DFT results

SmCrTeO6 (P-31c) by r²SCAN+U → transport spin polarization for the optimal current direction 0.0 %, maximum altermagnetic spin splitting 0.00 eV, mean altermagnetic spin-splitting energy ⟨ΔE⟩ 0.000 eV
Na8La2O4(O2)3 (R3m) by r²SCAN → calculated band gap Eg 2.78 eV
vlasovite (Na₂ZrSi₄O₁₁) (#15) by r²SCAN → net spin moment 0.00 μ_B/atom
LiCu₂AuF₈ (#2) by r²SCAN → energy gain of the FM state over the most stable alternative spin configuration -43 meV per magnetic atom
CuPN₂ (#33) by r²SCANh → net spin moment 0.00 μ_B/atom
MgFeF₆ (#2) by r²SCAN+U → volumetric strain ΔV/V0 due to filling with Li 5.5 %, average Li insertion potential vs. Li metal 6.42 V, mean binding energy of lithium atoms occupying interstitial voids 6.42 eV/atom, moles of Li atoms taken up per mole of host formula units 1, energy above the convex hull of competing phases when fully loaded with lithium 26 meV/atom
Se6Br3Cl (P1) by r²SCAN+D4 → enthalpy of formation -0.10 eV/atom
wurtzite manganese(II) oxide (#186), start: r²SCAN by DFT (r²SCAN) → energy gap Eg of the r²SCAN calculation used as input to G₀W₀ 0.64 eV